Simulation summary

[DFT-LDA] α-Al2O3 (#167), at 5 GPa: min. optical phonon freq. at Γ (imag. as negative) = 317.8 1/cm
[LDA (VWN)] cubic SrMnO3 (remark: not the ground state; doubtful): electronic density of states near the Fermi level (within about 0.2 eV) = 0.360 states/eV per atom, electron spin polarization in an energy window around E_F = 87.99 %
[r²SCAN+rVV10] ZrTiN2Cl2 (Pmm2): V/N = 18.1 Å^3/atom
[SCAN] LuTaO4 (#65): theoretical lowest direct band-gap energy E_dir = 3.074 eV